rutile GeO2 (space group P42/mnm), Si on Ge's site next to a vacancy of Ge, charge -2, spin 1, about C1 symmetry, nucleus: O with 3 Ge at 1.86 to 1.93 Å, 2.56 Å from the atom with the most spin; PBEsol on HSE06 geometries; ¹⁷O A_iso -1.14 MHz; ¹⁷O dipolar hyperfine coupling T (A∥ = a_iso + 2T) -3.01 MHz; ¹⁷O quadrupole coupling constant 7.02 MHz; N↑ − N↓ in the atom's Voronoi cell 0.039 electrons
α-aluminum(III) oxide (space group R-3c, rhombohedral), complex formed by a Zn dopant on an Al site and a Mg dopant on an Al site (Zn_{Al}–Mg_{Al}), charge +1, spin 3/2, about C1 symmetry, nucleus: O with 2 Al at 1.85 to 1.93 Å, 1 Mg at 1.95 Å and 1 Zn at 1.98 Å, 4.2 Å from the atom with the most spin; DD-PBE0 on HSE06 geometries; ¹⁷O A_iso -14.6 MHz; ¹⁷O dipolar hyperfine coupling T (A∥ = a_iso + 2T) -18.3 MHz; ¹⁷O quadrupole coupling constant -6.97 MHz; N↑ − N↓ in the atom's Voronoi cell 0.364 electrons
monoclinic HfO2 (space group P21/c), In on Hf's site next to Lu on Hf's site, charge -1, spin 1/2, about C1 symmetry, nucleus: O with 2 Hf at 2.00 to 2.09 Å and 1 Lu at 2.15 Å, 2.83 Å from the atom with the most spin; r²SCAN on HSE06 geometries (remark: this charge is never the stable one; in a test radical the isotropic part was over 25% off the all-electron value); ¹⁷O A_iso -7.04 MHz; ¹⁷O dipolar hyperfine coupling T (A∥ = a_iso + 2T) -5.97 MHz
monoclinic zirconium(IV) oxide, Fe dopant on a Zr site (Fe_{Zr}), charge -2, spin 2, about C1 symmetry, nucleus: O with 2 Zr at 2.00 to 2.03 Å and 1 Fe at 2.15 Å, 2.15 Å from the atom with the most spin; PBEsol on HSE06 geometries; ¹⁷O A_iso -9.54 MHz; ¹⁷O dipolar hyperfine coupling T (A∥ = a_iso + 2T) -2.44 MHz; ¹⁷O quadrupole coupling constant -0.54 MHz; N↑ − N↓ in the atom's Voronoi cell 0.074 electrons